Simulation summary

## Si dangling bond (backed by three Si) near the interface of SiO2 on Si(001) under 1.5% biaxial compression, z = 0.9 Å into Si, with z = 0 at interface 2
HSE06 hybrid DFT results
remark: one site in one model; this method failed its lab check
(0/-1) charge transition level above the Si VBM: 0.80 eV
trap level depth Ec − Et for the 0/-1 transition, relative to Ec of silicon: 0.15 eV
thermodynamic transition level ε(0/-1) relative to the valence band maximum of amorphous SiO2: 4.98 eV
CTL (0/-1) depth below the a-SiO2 CBM: 2.50 eV

## an O vacancy near the interface of HfO2/SiO2 on Si(001), 0.5 Å into the amorphous SiO2 from interface 2, the first interface of SiO2 with HfO2, at a site bonded to 2 Hf + 1 Si
TASK results
remark: one site in one model; a metastable level in HSE06; a nearby site is lower; a lower state of another sort isn't counted; the same calculation in HSE06 missed its lab check
(+1/0) charge transition level above the Si VBM: 0.04 eV

## silicon monovacancy near the interface of HfO2 with the (001) face of silicon, HfO2/Si(001) interface 1 at the upper face of the Si, 3.1 Å deep in Si, site with Si coordination number 4
TASK results
remark: one site in one model; a metastable level in HSE06; the same calculation in HSE06 missed its lab check
(-1/-2) charge transition level above the Si VBM: 0.79 eV

## an N vacancy near the interface of Si3N4 on Si(111), 2.2 Å into the amorphous Si3N4 from interface 2, at a site bonded to 3 Si
HISS results
remark: one site in one model; a metastable level in HSE06; the same calculation in HSE06 missed its lab check
(+1/0) charge transition level above the Si VBM: 1.25 eV

## regular Si-Si bond near the Si4O5N2/Si(001) interface, z = 1.0 Å into Si, with z = 0 at interface 1
TASK results
remark: one site in one model; one charge is only metastable; the same calculation in HSE06 missed its lab check
(+2/0) charge transition level above the Si VBM: -1.04 eV